crystal & case & functional & remark & result \\
\hline
SiO2 on Si(001) (model 3) & Si atom (bonded to 3 Si at 2.34 to 2.35 Å; 0.0 Å from the defect's centre; 0.7 Å into the Si from the interface) at a Si dangling bond (backed by three Si, a model of the Pb1 centre) (charge -1; 0.7 Å into the Si from the interface) in a stack & r²SCAN ΔSCF on HSE06 geometries & atoms' shifts narrowly missed their lab check; one small model of the interface; the frozen core made Si's shifts 12% too large in test molecules & core-level Si 2p binding-energy shift (relative to the same atom without the defect) -1.64 eV \\
Cu (111), bare & FC6H4NH2 adsorbed, supercell area of 0.88 nm² & transition-state theory on optB88-vdW//r²SCAN+rVV10 & not checked against measurements & Arrhenius activation energy of molecular desorption (250 °C) 0.88 eV; log10 of the rate constant of molecular desorption in s⁻¹ (150 °C) 6.9; log10 of the rate constant of molecular desorption in s⁻¹ (250 °C) 8.9; log10 of the rate constant of molecular desorption in s⁻¹ (350 °C) 10.3; log10 of the rate constant of molecular desorption in s⁻¹ (450 °C) 11.2 \\
the gas-phase reaction SiI(NMe2)3 → SiI(NMe2)2 + NMe2 & - & PBE0-D3(BJ) & - & Si-N distance to the leaving ligand in the reactant 1.702 Å; total Wiberg-Mayer bond order to the leaving ligand 0.86; relaxed force constant of the bond that breaks 428 N/m; Bader charge on the leaving ligand in the reactant -0.77 e; electronic dissociation energy to unrelaxed fragments 400 kJ/mol \\
hydroxylated α-Al2O3(0001), with 15.3 bridging OH per nm² & reaction O-H* + SiH4 → O-SiH3* + H2 (first ligand exchange), 1.37 nm² cell & r²SCAN+rVV10 & - & Bader charge of the reacting Si atom at the transition state 2.90 e \\
Ta(NMe2)5 adsorbed on β-Si3N4(0001) with 6.0 OH and 6.0 NH per nm² & coverage 0.67 per nm², reacted: TaC10H31N5 (with H from the surface, unbound) & r²SCAN+rVV10 & not checked against measurements; the surface is metastable, as it has a lower form; other products may be lower & reactive adsorption energy from the gas (negative if exothermic) -1.33 eV \\
adsorbed MoOBr$_4$ on Mo(110) & - & detailed balance with unit sticking on optB88-vdW//rev-vdW-DF2 & the same calculation in rev-vdW-DF2 missed its lab check on binding energies; some starts fell apart, so it may be short-lived & log10 of the desorption rate constant in s⁻¹ (200 °C) -50.3; log10 of the desorption rate constant in s⁻¹ (300 °C) -38.5; log10 of the desorption rate constant in s⁻¹ (400 °C) -30.2 \\
N on O's site in amorphous In-Ga-Zn oxide (In:Ga:Zn = 4:2:3) & at an O site originally bonded to Zn at 1.94 Å, In at 2.12 Å, In at 2.24 Å, In at 2.28 Å & hybrid DFT (HSE06) & a learned potential made the glass; not checked against measurements, and a related check on crystals missed; one site in one model & transition level above valence band (+1/-1) 1.29 eV \\
InGaZnO$_4$ in a low-density amorphous state at 4.75 g/cm³ & O atom (bonded to 1 In and 2 Ga at 1.86 to 2.28 Å), quenched, defect-free, sample ID 2 & DFT (r2SCAN) & such values missed their lab check; a learned potential made the glass & quadrupole coupling C_Q of ¹⁷O 6.33 MHz; field-gradient asymmetry η 0.10 \\
gas-phase reaction Cu(iPr-amd) → Cu(CH3) + CH3CH(CH3)NC(CH3)NCHCH3 & iPr-amd: N,N'-diisopropylacetamidinate & PBE0-D3(BJ) & not checked against measurements & reaction enthalpy at 298 K 139.0 kJ/mol; reaction entropy at 298 K and 1 bar 179 J/(mol K) \\
otherwise H-covered Ge(001) with a (2×1) reconstruction & reaction Ge2H6(g) → GeH3* + GeH3* (dissociative adsorption; GeH3 goes to the Ge atom and GeH3 to the Si atom) at the two atoms of one dimer (bare Ge and bare Si), surface supercell of 2.56 nm² & r²SCAN+rVV10 & - & Ge-Ge distance at the transition state (a bond that the reaction forms) 2.79 Å; Ge-Si distance at the transition state (a bond that the reaction forms) 2.93 Å; Ge-Ge distance at the transition state (a bond that the reaction breaks) 2.63 Å; lower bound on the transition state's imaginary frequency 218 cm-1 \\
gas-phase dissociative ionization e⁻ + InMe2(SiMe3) → InMe(SiMe3)⁺ + CH3 + 2 e⁻ & - & r²SCAN-D4//ωB97X-D3(BJ) & not checked against measurements & thermochemical threshold energy at 0 K 7.81 eV \\
gas-phase reaction La(OEt)3 → La(OEt)2 + OEt & - & ωB97M(2)//PBE0-D3(BJ) & not checked against measurements & bond dissociation enthalpy at 298 K 440.4 kJ/mol \\
bixbyite In$_2$O$_3$ & missing In atom, charge 0, spin 1/2, on the In site with 6 O at a mean 2.19 Å, about C2 symmetry, nucleus: In with 6 O at 2.13 to 2.47 Å, 2.47 Å from the atom with the most spin, mean of 2 alike & DD-PBE0 on HSE06 geometries & - & quadrupole coupling eQVzz/h of ¹¹⁵In 216 MHz; net spin on the atom (in its Voronoi cell) -0.001 electrons \\
hydroxylated m-HfO$_2$($\bar{1}$11) with terminal and bridging OH coverages of 2.3 and 2.3 nm⁻² & I atom (bonded to Hf of the surface; accepting an H bond from O) of reacted HI (split into I (on Hf) and H (on O)), areal coverage of 0.76 per square nanometer & r²SCAN ΔSCF on r²SCAN+rVV10 geometries & not checked against measurements; other products may be lower & core-level I 3d5/2 binding-energy shift (relative to I bonded to H in gaseous HI) -3.93 eV; initial-state part of the I 3d5/2 shift (relative to I bonded to H in gaseous HI) -1.83 eV; final-state (screening) part of the I 3d5/2 shift (relative to I bonded to H in gaseous HI) -2.10 eV \\
a single Cu adatom on graphene under 3% of biaxial tension & - & transition-state theory on rev-vdW-DF2 with r²SCAN+rVV10's prefactor & the same calculation in r2SCAN+rVV10 missed its lab check on barriers; only a scale, as the barrier is under 3 kT & rate per path of hopping in the easiest direction (25 °C) 1.7e+12 s⁻¹; rate per path of hopping in the easiest direction (100 °C) 1.8e+12 s⁻¹; rate per path of hopping in the easiest direction (250 °C) 1.8e+12 s⁻¹; rate per path of hopping in the easiest direction (400 °C) 1.8e+12 s⁻¹ \\
the aqueous equilibrium [TaO(OH)3(H2O)2] + C2H5NO2 ⇌ [Ta(C2H4NO2)(OH)4] + 2 H2O & ligand, in any protonation state: acetohydroxamate & r²SCAN-D4/SMD//B3LYP-D4 with no outer waters & not checked against measurements, and ωB97M-V/SMD's mean absolute error on binding constants is 8.1 log units & log10 of the equilibrium constant at 25 °C 9.8 \\